Computed values

Calculations on a Br dopant on an O site (BrO) in HfSiO₄ [I4₁/amd] (1 in 24) with PBEsol yield a computed largest gap near EF of 2.541 eV and a computed HOMO-LUMO gap of 0.884 eV. Measurements on undoped HfSiO4 (amorphous) find a band gap of 6.0 eV.

With PBEsol, we obtain for an In dopant on a Pb site (InPb) in Cs₂PbTe₂ [C2/c] (1 in 6) a net magnetic moment of the simulation cell (spin only) of 1 μB and a highest spin moment of any atom of 0.196 μB.

With HSE06+D3(BJ), we obtain for a neutral vacancy on the Sn sublattice (VSn) (next to 2 S and 4 Se) in HfSn₃S₆Se₂ [Pm] (24-atom cell, from the pure elements) (remark: doubtful: it includes the strain energy of another functional's geometry) a defect formation energy of 4.52 eV.

With PET-OMat-S (machine-learned potential), we obtain for Co₃CuAl₂ [P4mm] a mean atomic volume of 11.8 Å³/atom.

With PBEsol, we obtain for Ga substituting for Pb in PbB2ZrO6 [R-3] (1 in 7) a net magnetic moment of the simulation cell (spin only) of 1 μB and a highest spin moment of any atom of 0.361 μB.

With PET-OMAD-S (machine-learned potential), we obtain for CsCuTiSe₃ [P2₁/m] a Debye temperature from elastic constants of 213.0 K.

Calculations on a neutral O interstitial in YNi3Zn2 [Cmmm] (36-atom cell) with HSEsol yield a density of states within about 0.4 eV of the Fermi energy of 0.415 states/eV per atom.

With rVV10, we obtain for TiV₂Se₆ [C2/m] a computed band gap of 0.00 eV.